First-principles data

Compound	Symmetry	System	Method	Remark	Quadrupole coupling eQVzz/h of ¹⁷O [MHz]	Net spin on the atom (in its Voronoi cell) [electrons]
polar orthorhombic hafnium oxide	#29	fluorine dopant on an oxygen site next to a lanthanum dopant on a hafnium site, charge +1, spin 1/2, on the O site with 3 Hf at a mean 2.10 Å, about C1 symmetry, nucleus: O with 1 O at 2.07 Å, 2 Hf at 2.09 to 2.10 Å and 1 La at 2.31 Å, with the most spin	r²SCAN on HSE06 geometries	a lower, rearranged state exists; the electron may be partly the host's own	-7.90	0.482
theta-alumina	-	gallium dopant on an aluminum site next to a missing oxygen atom, charge +1, spin 1/2, on the Al site with 4 O at a mean 1.77 Å and the O site with 3 Al at a mean 1.83 Å, about Cs symmetry, nucleus: O with 3 Al at 1.76 to 1.83 Å, 3.34 Å from the atom with the most spin, mean of 2 alike	r²SCAN on HSE06 geometries	this charge is never the stable one	4.16	0.021